First-principles data

[hybrid DFT (HSE06)] RhNi3Al4 in P4/mmm, copper at the nickel position (site 1 of 2), 1 in 12: ΔE_sub = 0.97 eV
[mBEEF] beta-PbO2 in P42/mnm, bromine at the oxygen position, 1 in 16 (remark: doubtful: it includes the strain energy of another functional's geometry): ΔE_sub = 1.70 eV